First-principles data

| Formula | Space group | Method | Remark | Result | experimental value |
|---|---|---|---|---|---|
| Na₂TlLaF₈ | Pmmm, no. 47 | r²SCAN+SOC | - | valence spin splitting 0.00 meV; valence spin splitting coefficient α 0.00 eV Å; conduction spin splitting 0.00 meV; conduction spin splitting coefficient α 0.00 eV Å | - |
| NiPdSi | P-62m | DFT (r2SCAN) | - | width of hyperbolic range 0.00 eV; mean interband ε2 from 800 to 2500 nm 29 | - |
| Cr₂FeC | Pnma, no. 62 | DFT (r2SCAN) | metallic, and in good metals electrons carry most of the heat | bulk over shear modulus 1.44; longitudinal sound speed 6.44 km/s; transverse sound speed 3.86 km/s; mean sound speed 4.27 km/s; Debye temperature 589 K; minimum lattice thermal conductivity 1.7 W/(m K) | - |
| Ca2Au6Al3 | R-3c | DFT (r2SCAN) | - | volume 19.7 Å³/atom | - |
| Ba₂BiFeS₅ | Pnma, no. 62 | r²SCAN+rVV10 | - | electrons per atom (filled shells, Ba 5p) 6.0; band centre from the valence band top (filled shells, Ba 5p) -12.11 eV; electrons per atom (filled shells, Bi 6s) 1.9; band centre from the valence band top (filled shells, Bi 6s) -10.08 eV; electrons per atom (filled shells, Bi 6p) 2.2; electrons per atom (filled shells, Fe 3d) 6.2 | - |
| Sr₂CrZrO₆ | I4/m, no. 87 | r²SCAN+U | - | volume 12.5 Å³/atom | - |
| CsMg4BiSb2 | P4/mmm | r²SCAN+rVV10 shifted to the HSE06 gap | - | refractive index at 589 nm (across c) 3.56; refractive index at 589 nm (along c) 3.57 | - |
| CsLiHfSe₃ | P2₁/m, no. 11 | r²SCAN+rVV10 shifted to the HSE06 gap | - | theoretical onset above band gap 0.32 eV; onset of direct absorption at 10 per μm 3.21 eV; direct absorption at 589 nm 0.34 per μm; efficiency of an ideal solar cell 0.5 μm thick by direct absorption 16.5 % | - |
| BaMnPtO₆ | P312, no. 149 | hybrid DFT (HSE06) | - | theoretical least direct gap 1.56 eV | - |
| RbSb(CO₃)₂ | C2/c, no. 15 | DFT (r2SCAN) | - | electrons per atom (filled shells, C 2p) 1.4; band centre from the valence band top (filled shells, C 2p) -5.71 eV; electrons per atom (filled shells, O 2p) 4.8; band centre from the valence band top (filled shells, O 2p) -3.10 eV | - |
| LaAgOTe | P4/nmm | DFT (r2SCAN) | - | hole mass (in the ab plane) 0.38 m_e; hole mass (along c) 1.4 m_e | - |
| Au6Ga2Ge | C2/m | DFT (r2SCAN) | - | colour CIELAB (L*) 89; colour CIELAB (a*) 0.00; colour CIELAB (b*) 4; colour CIELAB (C*) 4 | - |
| ZrCoAl₃ | Pnma, no. 62 | DFT (r2SCAN) | - | electrons per atom (filled shells, Zr 4d) 3.1; band centre from the Fermi level (filled shells, Zr 4d) -1.84 eV; electrons per atom (filled shells, Co 3d) 8.1; band centre from the Fermi level (filled shells, Co 3d) -1.70 eV; electrons per atom (filled shells, Al 3p) 2.2; band centre from the Fermi level (filled shells, Al 3p) -3.36 eV | - |
| CdBr2·2H2O | C2/m | r²SCAN+SOC | - | valence spin splitting 0.00 meV; valence spin splitting coefficient α 0.00 eV Å; conduction spin splitting 0.00 meV; conduction spin splitting coefficient α 0.00 eV Å | - |
| Sr3CaTa2O9 | P21/c | DFT (r2SCAN) | - | nearest neighbours (Ta–O) 1.91 Å; nearest neighbours (Ca–O) 2.26 Å; nearest neighbours (Sr–O) 2.47 Å | - |
| LaGaSi | P3m1 | DFT (r2SCAN) | - | reflectance (450 nm) 42 %; reflectance (550 nm) 49 %; reflectance (633 nm) 52 %; reflectance (650 nm) 52 % | - |
| Zn₃Ga₇ | C2/m, no. 12 | DFT (r2SCAN) | - | plasma frequency 9.63 eV; rms Fermi velocity 13.3 ×10⁵ m/s; resistivity times mean free path 7.52 ×10⁻¹⁶ Ω m²; lowest plasma frequency 8.70 eV; highest plasma frequency 10.14 eV; resistivity times mean free path along best axis 6.70 ×10⁻¹⁶ Ω m² | - |
| NaBaNbSe4 | P21/m | r²SCAN+rVV10 | - | electron effective mass 0.99 m_e | - |
| LaYO₂(CN₂) | P3m1, no. 156 | DFT (r2SCAN) | - | electron density of states mass 3.7 m_e; effective density of conduction states at 300 K 1.8e+20 per cm³; distance to the next conduction band 0.49 eV; hole mass 2.2 m_e; hole density of states mass 12 m_e; effective density of valence states at 300 K 1.1e+21 per cm³ | - |
| MgCoPdO₄ | Imma, no. 74 | r²SCAN+U | - | hole mass (along a) 0.77 m_e; hole mass (along b) 21 m_e | - |
| PdV3O9 | C2/c | DFT (r2SCAN) | - | shear modulus 21.3 GPa; Young's modulus 53.2 GPa; Poisson ratio 0.25; density 3.35 g/cm³; hydrostatic bulk modulus 33.5 GPa; universal anisotropy index 1.2 | - |
| Ga2TeSeS | Cc | r²SCAN+rVV10 | - | gap slope with pressure -4.6 meV/GPa; theoretical gap slope with log volume 0.14 eV; theoretical least direct gap slope with log volume -0.24 eV; hydrostatic bulk modulus 30.9 GPa | - |
| MgW₂O₆ | Pmn2₁, no. 31 | r²SCAN+U | - | electrons per atom (filled shells, W 5d) 3.2; band centre from the valence band top (filled shells, W 5d) -5.51 eV; electrons per atom (filled shells, O 2p) 5.0; band centre from the valence band top (filled shells, O 2p) -4.93 eV | - |
| NiRh₂Zn | P4/mmm, no. 123 | DFT (r2SCAN) | - | electrons per atom (filled shells, Ni 3d) 8.6; band centre from the Fermi level (filled shells, Ni 3d) -2.17 eV; electrons per atom (filled shells, Rh 4d) 8.5; band centre from the Fermi level (filled shells, Rh 4d) -2.42 eV; electrons per atom (filled shells, Zn 3d) 10; band centre from the Fermi level (filled shells, Zn 3d) -6.83 eV | - |
| YCu3Se3 | R-3 | DFT (r2SCAN) | - | electron density of states mass 2.3 m_e; effective density of conduction states at 300 K 8.6e+19 per cm³; distance to the next conduction band 0.18 eV; hole mass 0.57 m_e; hole density of states mass 1.1 m_e; effective density of valence states at 300 K 2.7e+19 per cm³ | - |
| HfZr₂NiAu₂Al₃ | Amm2, no. 38 | DFT (r2SCAN) | - | formation energy -0.70 eV/atom | - |
| ScHfGaGe₃ | Amm2, no. 38 | DFT (r2SCAN) | - | nearest neighbours (Ge–Ge) 2.62 Å; nearest neighbours (Ga–Ge) 2.69 Å; nearest neighbours (Hf–Ge) 2.75 Å; nearest neighbours (Sc–Ge) 2.75 Å | - |
| RbLiPa₂S₅ | I4/mcm, no. 140 | DFT (r2SCAN) | - | electron mass (in the ab plane) 7.7 m_e; electron mass (along c) 8.7 m_e | - |
| HfAgZn₁₁ | C2/m, no. 12 | DFT (r2SCAN) | - | bulk modulus 109 GPa | - |
| KAu₅ | P6/mmm, no. 191 | DFT (r2SCAN) | - | resistivity times mean free path along worst axis 21.5 ×10⁻¹⁶ Ω m² | - |
| Ba2GaSiP | P21/m | r²SCAN+SOC | - | valence spin splitting 0.00 meV; valence spin splitting coefficient α 0.00 eV Å; conduction spin splitting 0.00 meV; conduction spin splitting coefficient α 0.00 eV Å | - |
| FeSi-type cobalt monosilicide | - | DFT (r2SCAN) | - | bulk over shear modulus 1.86; longitudinal sound speed 7.85 km/s; transverse sound speed 4.39 km/s; mean sound speed 4.89 km/s; Debye temperature 664 K; minimum lattice thermal conductivity 1.9 W/(m K) | Debye temperature = 625 K (B20, from elastic constants) |